When the gas-phase reaction GaMe2(SiCl3) → GaMe2 + SiCl3 is calculated with a collision-limit estimate on r2SCAN-D4//PBE0-D3(BJ) (remark: not checked against measurements), the maximum possible log10 k∞ at 200 °C, k∞ in s⁻¹ is -12.2, the maximum possible log10 k∞ at 300 °C, k∞ in s⁻¹ is -6.7 and the maximum possible log10 k∞ at 400 °C, k∞ in s⁻¹ is -2.9.
When the gas-phase reaction AlMeCl2 → AlMeCl + Cl is calculated with a collision-limit estimate on ωB97M(2)//PBE0-D3(BJ) (remark: not checked against measurements), the maximum possible log10 k∞ at 200 °C, k∞ in s⁻¹ is -38.2, the maximum possible log10 k∞ at 300 °C, k∞ in s⁻¹ is -28.6 and the maximum possible log10 k∞ at 400 °C, k∞ in s⁻¹ is -21.9.
When the gas-phase reaction Cu(acac)(CNMe) → Cu(acac) + CNMe (CNMe: methyl isocyanide, acac: acetylacetonato) is calculated with a collision-limit estimate on ωB97M-V//PBE0-D3(BJ) (remark: not checked against measurements), the maximum possible log10 k∞ at 200 °C, k∞ in s⁻¹ is -0.3, the maximum possible log10 k∞ at 300 °C, k∞ in s⁻¹ is 2.8 and the maximum possible log10 k∞ at 400 °C, k∞ in s⁻¹ is 4.9.